Calculated properties

[RPBE//r²SCAN+rVV10] (10-14) MnCl2, reaction Mn(NMe3)* + 2 Cl* → Mn vacancy + MnCl2(NMe3)(g) at a top Mn atom (originally bonded to 5 Cl), in-plane supercell area: 1.58 nm2 (remark: not checked against measurements): desorption energy of the volatile etch product = 0.67 eV
[r²SCAN+rVV10//rev-vdW-DF2] the reaction HCOOH* → HCOO* + H* on Ir(111) precovered with 2.9 PF3 per nm², 1.03 nm² cell (remark: the same calculation in rev-vdW-DF2 missed its lab check on clean surfaces' barriers): activation barrier relative to the adsorbed reactant = 0.40 eV, reverse reaction barrier with respect to separately adsorbed products = 1.12 eV, change in apparent activation energy relative to the clean surface, both measured from the gas phase = -0.02 eV
[r2SCAN] wurtzite CdS (P63mc) with Ga on 1.39% of the Cd sites (2.8×10²⁰ cm⁻³), periodic array of neutral dopants, at the undoped r2SCAN+rVV10 lattice, no spin-orbit coupling (remark: not checked against measurements): v_doped/v_undoped (band velocity at the Fermi surface, supercell folding corrected) = 0.99, Bloch character of the unfolded band at the Fermi energy = 95 %, proportion of the band's wavefunction weight on Ga sites at E = E_F = 2.7 %, projection of the pristine host band onto the atom the dopant replaces, at the Fermi surface = 0.7 %
[HSE06-D3(BJ)//r²SCAN+rVV10] α-cristobalite SiO2(101) at a surface fluorine density of 4.9 nm⁻², ligand transfer F* + AlF(CH3)2 → CH3* + AlF2(CH3), which hands CH3 to a top Si atom (originally bonded to 3 O and 1 F), in-plane supercell area: 1.63 nm2 (remark: not checked against measurements): ΔE_ads before reaction (negative if bound) = -0.58 eV, ΔE_rxn (separated reactants → separated products) = -0.64 eV, ΔE_rxn (separated reactants → adsorbed products, before desorption) = -1.26 eV, E_des(product) = 0.62 eV
[r²SCAN+rVV10] layered hexagonal (held flat) AlN with Mg on 12.5% of the cation sites and compensating vacancies on 4.17% of the N sites, stress-free, one quasi-random Al42Mg6N46 cell: cell volume normalized per cation site = 19.96 Å³, axial ratio = 1.245
[HSE06 on r²SCAN geometries] amorphous-phase Ga2O3, O atom (neighbours Ga at 1.83 Å (which has 3 O), Ga at 1.89 Å (3 O), Ga at 2.01 Å (6 O); 2.16 Å from the defect) at an O vacancy with one H 2.9 Å away (charge 0; as H on metal; the missing O was bonded to 3 Ga; the metals nearest to the vacant site are Ga at 1.4 Å, Ga at 1.8 Å, Ga at 2.6 Å, Ga at 3.4 Å and Ga at 3.5 Å) (remark: a learned potential made the glass; this form is never the stable one in HSE06): s-orbital spin population in the atom's PAW sphere = 0.005 electrons, n_p↑ − n_p↓ within the atomic PAW sphere = 0.065 electrons
[PBE0-D3(BJ)//ωB97X-D3(BJ)] gaseous Co(NH2)(iPr-amd)⁺, quintet, cation of: amido(N,N'-diisopropylacetamidinato)cobalt (remark: the singlet is spin-contaminated, so the true gap may differ much; a ground state's spin is unsure): quintet-to-singlet electronic energy change = 0.49 eV
[r²SCAN-D4/SMD//B3LYP-D4] H2SO5-induced oxidation in water of the Si–Ge linkage in a SiH(OH)2–GeH3 cluster representing SiGe, stepwise oxidation mechanism, with 3 additional explicit waters, etchant as a preformed complex at 1 M (remark: this method missed its lab check; ωB97M-V's barriers for Ge and SiGe are far above those from measured etch rates): maximum Gibbs energy rise from the reactants or any minimum to a later transition state at 25 °C = 47.8 kJ/mol, log10(k_Eyring/s⁻¹) per bond at 25 °C with 1 mol/L pre-associated etchant = 4.4